Simulation summary

When SrHg3Ga (space group I4mm) is calculated with r2SCAN+D3(BJ), the ΔEf is -0.38 eV/atom.
We ran OFR2 on InBa2 (space group I4/mcm, #140) (remark: doubtful: it includes the strain energy of another functional's geometry) and found that its ΔEf is -0.33 eV/atom.
We ran rVV10 on alpha-stannous selenide (uniaxial strain ∥ [100]: -0.8%) and found that its lowest zone-center optical phonon frequency (negative if imaginary) is 25.82 1/cm.
When L10 MnPd (space group P4/mmm) is calculated with r²SCAN (remark: not the ground state), the magnetic moment is 2.30 μB/atom.
When SnGe5N8 (space group F-43m, #216) is calculated with BEEF-vdW, the ΔEf is 0.18 eV/atom.
We ran r2SCAN+SOC on Hf2B3C (space group Imm2, #44) and found that its average DOS within approximately ±0.2 eV of the Fermi level is 0.274 states/eV per atom.
We ran GGA-PBEsol on WTaN2 (space group Cmc2_1, #36) and found that its volume per atom is 10.3 Å³ per atom.
When ZnHg3CdTe5 (space group R3m, #160) is calculated with optB88-vdW, the volume per atom is 35.2 Å³ per atom.
We ran GLLB-SC on Pb2MgI6 (space group C2/m, #12) and found that its calculated energy band gap is 3.96 eV.
When calcium metaniobate (CaNb2O6) (space group C2/m, #12) (fixed SrNb2O6 cell) is calculated with DD-PBE0+SOC, the calculated direct gap Eg,dir is 6.128 eV.
When NbOClBr2 (space group C2, #5) (uniaxial strain ∥ [100]: -0.8%) is calculated with r2SCAN+D3(BJ)-ATM, the volume per atom is 25.4 Å³ per atom.
When GeSi4 (space group I-4m2, #119) (under 1 GPa) is calculated with PET-OMAD-S (machine-learned potential) (remark: without LO-TO splitting), the maximum zone-center phonon frequency (no LO-TO splitting) is 495 1/cm.
We ran r²SCAN on CrFeIr2 (space group I-4m2) and found that its lattice parameter along the a axis is 3.695 Å, its c-axis lattice parameter is 7.838 Å, its calculated density is 15.27 g cm⁻³ and its average nearest-neighbour interatomic distance is 2.613 Å.
When Zn2AlIn (space group P4/mmm, #123) (fixed InAlSn2 cell) is calculated with GGA-PBEsol, the ab-plane ρ × λ is 6.994 10⁻¹⁶ Ω m² and the bulk resistivity × MFP, c direction is 9.320 10⁻¹⁶ Ω m².
When Ti3Ge (space group I4/mmm) is calculated with GGA-PBEsol, the elastic constant C13 is 87.10 GPa, the elastic constant C33 is 224.5 GPa, the elastic constant C44 is 88.58 GPa, the direction-averaged Drude plasma frequency is 3.674 eV, the in-plane Drude plasma frequency is 3.933 eV and the Drude plasma energy ħω_p along the c axis is 3.089 eV.
When K4CsH5 (space group C2/m, #12) (under biaxial strain of -1.5% in the (001) plane) is calculated with GGA-PBEsol, the volume per atom is 23.2 Å³ per atom.
We ran r²SCAN on Mo2Nb3TaC3 (space group P3m1, #156) and found that its e-ph resistivity at 300 K (I ∥ ab) is 25.25 μΩ·cm, its phonon-limited resistivity along the c axis at 300 K is 23.34 μΩ·cm, its electron-phonon coupling constant λ is 0.374 and its electron mean free path at 300 K is 7.059 nm.
We ran GGA-PBEsol on Ti5Mg (space group P-6m2, #187) (under 10 GPa) and found that its volume per atom is 16.0 Å³ per atom.
When SnLaMg (space group P4/nmm, #129) is calculated with optB86b-vdW, the volume per atom is 28.0 Å³ per atom.
We ran DFT-LDA on Sn2In4SeS (space group I-4, #82) and found that its calculated energy band gap is 0.00 eV.
When NbHfCN (space group I4_1md, #109) is calculated with HSE, the volume per atom is 11.4 Å³ per atom.
We ran GGA-PBEsol on Ga3VO7 (space group R3m) (+2% biaxial strain in the (11-20) plane) and found that its low-frequency dielectric constant is 10.9.
When NiSn3N (space group Cmcm, #63) is calculated with optB88-vdW, the average DOS within approximately ±0.2 eV of the Fermi level is 0.386 states/eV per atom.
When Al4CuRh3 (space group P4/mmm, #123) is calculated with GGA-PBEsol (remark: without LO-TO splitting), the maximum zone-center phonon frequency (no LO-TO splitting) is 400 1/cm.